{"compound": "Zn2HfSnO6", "space_group": "R3, no. 146", "system": "2/2 superlattice", "method": "r2SCAN meta-GGA", "enthalpy of formation [eV per atom]": -2.37}
{"compound": "Ta3Ni2", "space_group": "I4/mmm, no. 139", "method": "PET-OMat-S (machine-learned potential)", "enthalpy of formation [eV per atom]": -0.17}